DFT results

At the PET-MAD-S 1.6 (machine-learned potential) level, VIr5 (Cmmm) shows a volume of 14.0 Å³/atom.

At the r2SCAN meta-GGA level, Ba2AgO4 (Fmmm) shows a volume of 16.1 Å³/atom.

At the mBEEF level, WCo2Ni (I4/mmm) shows a volume of 11.2 Å³/atom.

According to DFT (PBEsol), Ti3Ir2CoGa2Al (Amm2) has a volume of 14.3 Å³/atom.

According to r2SCAN+rVV10, Ge3AsO4F3 (R3) has a volume of 16.0 Å³/atom.

At the DFT (PBEsol) level, FrNa2Li2CuP2 (C2/m) shows a volume of 24.1 Å³/atom.

According to DFT-LDA, Pt4Bi3SbAs4 (R3) has a volume of 20.6 Å³/atom.

According to DFT (PBEsol), YGe (I41/amd) has a volume of 22.1 Å³/atom.

At the r2SCAN meta-GGA level, CaAl4 (I4/mmm) shows a volume of 21.0 Å³/atom.

According to r2SCAN+rVV10, CuZnAs (F-43m) has a volume of 15.7 Å³/atom.

At the r2SCAN meta-GGA level, FeGaGe (Fddd) shows a volume of 14.3 Å³/atom.

According to DFT (PBEsol), Ca3InO (P6_3/mmc) has a volume of 23.2 Å³/atom.